CuMnGaS3 (P1, triclinic), neutral Cu-on-Ga antisite defect, 36 atoms per supercell, pure elements as reference
functional: SOGGA
remark: doubtful: it includes the strain energy of another functional's geometry
formation energy: 1.3 eV

Mg3Cd3Zn2O8 (Amm2, orthorhombic), neutral Mg-on-Cd antisite defect (site 1 of 2), 32 atoms per supercell, pure elements as reference
functional: MACE-MPA-0 (machine-learned potential)
formation energy: -3.5 eV

RbNaPtF6 (P312), neutral F interstitial, 27-atom cell, from the pure elements
functional: SevenNet-0 (machine-learned potential)
formation energy: -0.3 eV

Ta2NbMoSe8 (P-6m2, hexagonal), neutral Mo-on-Ta antisite defect, 36 atoms per supercell, pure elements as reference
functional: r2SCAN
remark: doubtful: it includes the strain energy of another functional's geometry
formation energy: 0.5 eV

CoMoP2 (P63/mmc, hexagonal), neutral Co vacancy, 32 atoms per supercell, pure elements as reference
functional: r²SCAN+rVV10
formation energy: 1.0 eV

BaGeAs2O8 (C2/m, monoclinic), neutral Ge-on-As antisite defect, 36 atoms per supercell, pure elements as reference
functional: PBEsol
remark: doubtful: two programs disagree under PBEsol
formation energy: 1.0 eV

Na2IrF6 (P-31m, trigonal), neutral Na vacancy, 27 atoms per supercell, pure elements as reference
functional: HSE06
remark: doubtful: it includes the strain energy of another functional's geometry
formation energy: 4.7 eV

Zr2MoRh (Fm-3m, cubic), neutral Mo-on-Rh antisite defect, 32 atoms per supercell, pure elements as reference
functional: optB86b-vdW
remark: doubtful: it includes the strain energy of another functional's geometry
formation energy: 2.1 eV

Bi2WO6 (P42/mnm, tetragonal), neutral Bi vacancy, 36 atoms per supercell, pure elements as reference
functional: r²SCAN+D3(BJ)
formation energy: 4.7 eV

Pd3AgSe6 (R3, rhombohedral), neutral Ag-on-Pd antisite defect (site 1 of 3), 40 atoms per supercell, pure elements as reference
functional: HSE06
remark: doubtful: it includes the strain energy of another functional's geometry
formation energy: 1.4 eV

Ga7P3As3Sb (Cm), neutral As interstitial, 42-atom cell, from the pure elements
functional: r2SCAN
formation energy: 3.3 eV

TiTaW2 (P-3m1, trigonal), neutral W vacancy (next to 4 Ta, 3 Ti and 1 W), 36 atoms per supercell, pure elements as reference
functional: HSE06
remark: doubtful: it includes the strain energy of another functional's geometry
formation energy: 3.0 eV

Ca5InSi2 (Fmmm), neutral N interstitial, 32-atom cell, from the pure elements
functional: HSE06
remark: doubtful: it includes the strain energy of another functional's geometry
formation energy: -0.9 eV

SrRh6Ge3Si (P-6m2, hexagonal), neutral Ge-on-Rh antisite defect (12-fold site), 33 atoms per supercell, pure elements as reference
functional: r2SCAN
formation energy: 1.5 eV

Ni12P5 (P-1, triclinic), neutral Ni vacancy (12-fold site), 34-atom simulation cell, P-rich chemical potentials
functional: HSE06
remark: doubtful: it includes the strain energy of another functional's geometry
formation energy: 0.1 eV

Sr2LuBiO6 (C2/m, monoclinic), neutral interstitial Sr, 30 atoms per supercell, pure elements as reference
functional: HSE06
remark: doubtful: it includes the strain energy of another functional's geometry
formation energy: 1.6 eV

Ta3W2Mo (Pm), neutral Ta vacancy (next to 5 Ta and 3 W), 36-atom cell, from the pure elements
functional: r2SCAN
formation energy: 3.8 eV

In3Ga3P4As2 (Pmm2, orthorhombic), neutral In vacancy (next to 2 As and 2 P), 24 atoms per supercell, pure elements as reference
functional: N12
remark: doubtful: it includes the strain energy of another functional's geometry
formation energy: 2.5 eV

LaCuO3 (P21/c), neutral Cu vacancy, 40-atom cell, from the pure elements
functional: PBEsol
formation energy: 4.4 eV

Cs2SnHgBr6 (R-3, rhombohedral), neutral interstitial Br, 30 atoms per supercell, pure elements as reference
functional: HSE06
remark: doubtful: it includes the strain energy of another functional's geometry
formation energy: 0.4 eV

La4SbAs2Te (P2/m, monoclinic), neutral La vacancy (next to 3 As, 1 Sb and 2 Te), 32 atoms per supercell, pure elements as reference
functional: r2SCAN
formation energy: 3.9 eV

K2Hg2SO3Cl4 (P21/m, monoclinic), neutral S-on-Hg antisite defect (next to 2 Cl), 24 atoms per supercell, pure elements as reference
functional: SCAN+rVV10
remark: doubtful: it includes the strain energy of another functional's geometry
formation energy: 2.7 eV

hexagonal LaH3O3 (P63/m, hexagonal), neutral O vacancy, 28 atoms per supercell, pure elements as reference
functional: HSE06
remark: doubtful: it includes the strain energy of another functional's geometry
formation energy: 3.9 eV

TaZrS4 (P2/m), neutral S vacancy (next to 1 Ta and 2 Zr), 24-atom cell, from the pure elements
functional: HSE06+D3(BJ)
remark: doubtful: it includes the strain energy of another functional's geometry
formation energy: 3.8 eV